Computed values

formula & space group & system & method & remark & result \\
\hline
amorphous indium gallium zinc oxide with an atomic ratio of In:Ga:Zn = 1:1:4 & - & 12 Ga atoms, pristine structure from quench run 5 & DFT-r2SCAN & not checked against measurements; a learned potential made the glass & initial-state Ga 1s XPS shift (std. dev. over atoms) 0.18 eV; min. Ga 1s ΔE_B (initial state, vs. mean) -0.32 eV; initial-state E_B,max − ⟨E_B⟩ for the Ga 1s level of these atoms 0.27 eV \\
β-Si3N4 & - & Hf–C defect pair (Hf_Si–C_Si), spin-1/2 center with charge -1, near-Cs symmetry & r²SCAN on HSE06 geometries & - & total spin population on the C atoms 0.63 electrons; total spin population on the Hf atoms 0.04 electrons; total spin population on the N atoms 0.21 electrons; total spin population on the Si atoms 0.12 electrons \\
product complex of the vapor-phase ligand redistribution CoCl2 + Al(C2H5)3 → Co(C2H5)Cl + Al(C2H5)2Cl & - & spin multiplicity 4 & PBE0-D3(BJ)//ωB97X-D3(BJ) & not checked against measurements & H − H(separated reactants) at 298 K -169.4 kJ/mol \\
surface reaction HCOOH(ads) → HCO(ads) + OH(ads) on CH2CHCH2-covered Rh(211) (2.8 CH2CHCH2 per nm²) & - & 1.07 nm² of surface per periodic cell & r²SCAN+rVV10//rev-vdW-DF2 & the same calculation in rev-vdW-DF2 missed its lab check on clean surfaces' barriers; the layer rearranges into a higher form than its reference, and a lower one may exist; any barrier to entering the layer is left out; the slab's lower magnetic state isn't used & apparent activation energy relative to the gas-phase reactant -0.27 eV \\
amorphous InGaZnO4 capped with amorphous Al2O3 & - & O atom (bonded to 1 Zn at 1.93 Å, 2 Ga at 1.99 to 2.10 Å and 1 In at 2.14 Å; 2.4 Å from the defect's centre; 3.9 Å into the amorphous InGaZnO4 from the interface) at an O vacancy (charge 0; 3.9 Å into the amorphous InGaZnO4 from the interface) in a stack & HSE06 ΔSCF & atoms' shifts narrowly missed their lab check; one small model of the interface; includes a wider rearrangement of the stack & O 1s core-level shift (CLS) referenced to the same atom in the defect-free cell -0.31 eV \\
interstitial oxygen near the interface between amorphous HfO2 and monolayer WS2 & - & on the a-HfO2 side, 3.7 Å from interface 2, bonds to Hf: 2 at charge 0, 4 at charge -2 & HSE06+D3(BJ) & one site in one model; a metastable level; includes a wider rearrangement of the stack; its depth differs with its charge; this method missed its lab check; includes rebonding & optical charge transition level from -1 to -2 with respect to the VBM of single-layer WS2, positive upward 2.34 eV; E_rel (q: -1 → -2, after the vertical transition) 2.24 eV; mass-weighted displacement ΔQ between charge states -1 and -2 11.0 amu^½ Å \\
a-InZnO (In:Zn = 1:2) & - & O atom (bonded to 1 In and 2 Zn; to 2 In and 2 Zn without the defect; 2.56 Å from the defect) at an O vacancy with two H 4.1 and 4.2 Å away (charge 0; as two H on metals; the missing O was bonded to 4 In; the metals nearest to the vacant site are In at 2.3 Å, In at 2.6 Å, In at 2.6 Å, In at 2.8 Å and Zn at 3.0 Å) & HSE06 on r²SCAN geometries & such values missed their lab check; a learned potential made the glass & ¹⁷O quadrupole coupling C_Q (eQV_zz/h) 4.66 MHz \\
cubic Y2O3 & Ia-3 & yttrium–oxygen divacancy (V_Y–V_O), charge -2, spin 1/2, on the Y site with 6 O at a mean 2.28 Å, about C1 symmetry, nucleus: Y with 5 O at 2.22 to 2.30 Å, 4.2 Å from the atom with the most spin & DD-PBE0 on HSE06 geometries & hardly checked against measurements for such a metal; the orbital term is left out, and may be large; the isotropic part lacks core polarization & A_iso(⁸⁹Y) -85.9 MHz; ⁸⁹Y uniaxial hyperfine constant (A∥ − a_iso)/2 -6.96 MHz \\